Simulation summary

compound; symmetry; case; functional; formation energy [eV]
AlGa₄CuO₈; F4̄3m; neutral O monovacancy (next to 1 Cu and 3 Ga), 28-atom supercell, referenced to the pure elements; GGA-PBEsol; 3.65